- a-In–Ga–Zn–O with cation ratio In:Ga:Zn = 1:4:1, hydroxyl's H at interstitial H (charge -1; with two electrons trapped on metals): HSE06 on r2SCAN geometries (remark: such values missed their lab check, which had only other elements; a learned potential made the glass; some sites may ionize in a larger cell; some sites aren't minima in HSE06; most sites include a lasting rearrangement of the glass; most sites are probably less stable than at charge +1) size of the quadrupole coupling C_Q of ²H (mean over 34 sites) 0.238 MHz, size of the quadrupole coupling C_Q of ²H (lowest of 34 sites) 0.087 MHz, size of the quadrupole coupling C_Q of ²H (highest of 34 sites) 0.317 MHz, scatter (1σ) of the size of the quadrupole coupling C_Q of ²H (over 34 sites) 0.054 MHz, size of the quadrupole coupling C_Q of ²H (mean over the 7 sites where its O is bonded to 2 Ga) 0.222 MHz, size of the quadrupole coupling C_Q of ²H (mean over the 7 sites where its O is bonded to 1 In and 1 Ga) 0.252 MHz
- amorphous InGaZnO4 of low density (5.24 g/cm³), hydroxyl's H at interstitial H (charge +1): HSE06 on r2SCAN geometries (remark: such values missed their lab check, which had only other elements; a learned potential made the glass; some sites aren't minima in HSE06; some sites include a lasting rearrangement of the glass) size of the quadrupole coupling C_Q of ²H (mean over 36 sites) 0.266 MHz, size of the quadrupole coupling C_Q of ²H (lowest of 36 sites) 0.183 MHz, size of the quadrupole coupling C_Q of ²H (highest of 36 sites) 0.305 MHz, scatter (1σ) of the size of the quadrupole coupling C_Q of ²H (over 36 sites) 0.033 MHz
- non-crystalline In-Zn oxide of metal composition In:Zn = 1:3, hydroxyl's H at interstitial H (charge -1; with two electrons trapped on metals): LAK on r2SCAN geometries (remark: such values missed their lab check, which had only other elements; a learned potential made the glass; most sites may ionize in a larger cell; most sites include a lasting rearrangement of the glass; most sites are probably less stable than at charge +1) size of the quadrupole coupling C_Q of ²H (mean over the 7 sites where its O is bonded to 3 Zn) 0.233 MHz
- amorphous In-Ga-Zn oxide (In:Ga:Zn = 4:1:1), H on metal at an O vacancy holding one H (charge -1; with two electrons trapped on metals): LAK on r2SCAN geometries (remark: such values missed their lab check, which had only other elements; a learned potential made the glass; most sites may ionize in a larger cell; some sites aren't minima in HSE06; some sites include a lasting rearrangement of the glass; most sites are probably less stable than at charge +1) size of the quadrupole coupling C_Q of ²H (mean over the 4 sites where it's bonded to 3 In) 0.042 MHz, size of the quadrupole coupling C_Q of ²H (mean over the 3 sites where it's bonded to 1 In and 1 Ga) 0.083 MHz, size of the quadrupole coupling C_Q of ²H (mean over the 4 sites where it's bonded to 1 In and 1 Zn) 0.068 MHz
- a-In–Ga–Zn–O with cation ratio In:Ga:Zn = 3:1:1, hydroxyl's H at interstitial H (charge -1; with two electrons trapped on metals): r2SCAN (remark: such values missed their lab check, which had only other elements; a learned potential made the glass; most sites may ionize in a larger cell; some sites aren't minima in HSE06; most sites include a lasting rearrangement of the glass; most sites are probably less stable than at charge +1) size of the quadrupole coupling C_Q of ²H (mean over 33 sites) 0.240 MHz, size of the quadrupole coupling C_Q of ²H (lowest of 33 sites) 0.134 MHz, size of the quadrupole coupling C_Q of ²H (highest of 33 sites) 0.301 MHz, scatter (1σ) of the size of the quadrupole coupling C_Q of ²H (over 33 sites) 0.042 MHz, size of the quadrupole coupling C_Q of ²H (mean over the 9 sites where its O is bonded to 2 In) 0.259 MHz, size of the quadrupole coupling C_Q of ²H (mean over the 10 sites where its O is bonded to 2 In and 1 Zn) 0.242 MHz